DFT results

Formula; Symmetry; System; Functional; Remark; E_form [eV]
tetragonal Al2CuNi3; P4/mmm; neutral V_Ni center (next to 4 Al, 4 Cu and 6 Ni), pure-element reservoirs, 24-atom supercell; DFT-r2SCAN; -; 1.09
hexagonal Al3NiNb2; P63/mmc; neutral Al_Nb center, pure-element reservoirs, 36-atom supercell; r2SCAN+rVV10; doubtful: it includes the strain energy of another functional's geometry; 1.57
AlGa; R-3m; neutral H interstitial, under -1.5% of biaxial strain in the (0001) plane ({111} on the underlying cubic axes), 32-atom cell, Al-rich; DFT-PBEsol; doubtful; 0.71
Co2NiCuAl4; P4/mmm; neutral H interstitial, 32-atom cell, from the pure elements; DFT (LDA); doubtful: it includes the strain energy of another functional's geometry; 0.17
Ir3Rh; P4/mmm; neutral Ir vacancy (next to 8 Ir and 4 Rh), 32-atom cell, Ir-rich; r2SCAN+SOC; -; 1.58
PtPdAgAl; P4mm; neutral Pd-on-Al antisite, 32-atom cell, from the pure elements; DFT-r2SCAN; -; 2.19
Hf3Ta4C7; C2/m; neutral C vacancy (site 1 of 4), 42-atom cell, from the pure elements; DFT-HSE06; doubtful: it includes the strain energy of another functional's geometry; 0.81
double perovskite LuBa2SbO6; -; neutral He_i center, pure-element reservoirs, 40-atom supercell; SCAN+rVV10; doubtful: it includes the strain energy of another functional's geometry; 1.56
cubic Pd7Ru; Fm-3m; neutral V_Pd center (next to 12 Pd), in the ruthenium-rich limit, using a cell of 32 atoms; DFT-PBEsol; -; 1.37
BaSr7Ti8O24; Pm-3m; neutral Sr vacancy (site 3 of 3), 40-atom cell, from the pure elements; DFT-PBEsol; -; 8.77
monoclinic ordered ZnSe0.125Te0.875; Cm; neutral V_Zn center (site 2 of 6), pure-element reservoirs, 32-atom supercell; DFT-PBEsol; doubtful; 2.09
monoclinic ScYNa2Se4; P2/m; neutral Y_Na center (site 1 of 2), pure-element reservoirs, 32-atom supercell; DFT (LDA); doubtful: it includes the strain energy of another functional's geometry; -0.47
monoclinic Ti2TaSi3; P2/m; neutral V_Si center (next to 4 Si, 4 Ta and 4 Ti), pure-element reservoirs, 36-atom supercell; DFT-HSE06; doubtful: it includes the strain energy of another functional's geometry; 2.08
CaMn2NAs; Cmcm; neutral Ca vacancy, 30-atom cell, from the pure elements; DFT-PBEsol; -; 4.04
CaIrCoSi2; I-4m2; neutral Si vacancy, 25-atom cell, from the pure elements; r2SCAN+rVV10; -; 3.94
monoclinic TaZr2HfSe8; C2/m; neutral V_Se center (site 1 of 4), pure-element reservoirs, 24-atom supercell; DFT-r2SCAN; doubtful: it includes the strain energy of another functional's geometry; 3.74
tetragonal AlBN2; P-4m2; neutral V_N center (next to 2 Al and 2 B), pure-element reservoirs, 32-atom supercell; MACE-MPA-0 (machine-learned potential); -; 4.35
LuH2Br; -; neutral V_H center (10-fold site) in a sheet, pure-element reservoirs, 32-atom supercell; DFT-r2SCAN; -; 1.17
Cd7HgSe7Te; P3m1; neutral H interstitial, 48-atom cell, from the pure elements; DFT-PBEsol; doubtful; 1.50
rhombohedral Zn3RuZr2; R-3m; neutral Zr_Ru center, pure-element reservoirs, 24-atom supercell; DFT-PBEsol; -; 0.95
Ca2Pd3Ag; R-3m; neutral Ag-on-Pd antisite, 24-atom cell, from the pure elements; DFT-r2SCAN; -; 0.63
tetragonal ordered InAs0.75Sb0.25; P-4m2; neutral V_In center (next to 2 As and 2 Sb), pure-element reservoirs, 32-atom supercell; MS-PBEl; doubtful: it includes the strain energy of another functional's geometry; 2.23
tetragonal MoW4O12; I4/mmm; neutral O_i center, pure-element reservoirs, 34-atom supercell; DFT (LDA); doubtful: it includes the strain energy of another functional's geometry; -1.60
tetragonal Ge3C2; I-4m2; neutral V_Ge center (site 4 of 4), in the germanium-rich limit, using a cell of 50 atoms; DFT-HSE06; doubtful: it includes the strain energy of another functional's geometry; -4.67
HfSnS2Te2; P3m1; neutral S vacancy (next to 3 Hf), 24-atom cell, from the pure elements; HSE06+D3(BJ); doubtful: it includes the strain energy of another functional's geometry; 5.12
Y3Co2Al9; Immm; neutral Al vacancy (10-fold site), 28-atom cell, from the pure elements; r2SCAN+rVV10+SOC; -; 2.00
HfZrTaSi6; P2; neutral Hf vacancy, 36-atom cell, from the pure elements; r2SCAN+SOC; doubtful: it includes the strain energy of another functional's geometry; 4.48
trigonal ZnHg5Te6; P3m1; neutral V_Hg center (site 4 of 5), pure-element reservoirs, 48-atom supercell; MACE-MPA-0 (machine-learned potential); -; 0.43
monoclinic SnTi2HfS8; P2/m; neutral O_i center, pure-element reservoirs, 24-atom supercell; HSE06+D3(BJ); doubtful: it includes the strain energy of another functional's geometry; -0.92
tetragonal WNbGeSi3; P4mm; neutral Si_Nb center, pure-element reservoirs, 24-atom supercell; LAK; doubtful: it includes the strain energy of another functional's geometry; 4.98
θ-alumina; C2/m; neutral V_Al center (4-fold site), in the oxygen-rich limit, using a cell of 30 atoms; DFT-PBEsol; -; 4.66
MgCdZn2O4; P2/m; neutral O vacancy (next to 1 Cd, 2 Mg and 3 Zn), 32-atom cell, from the pure elements; DFT-PBEsol; -; 4.00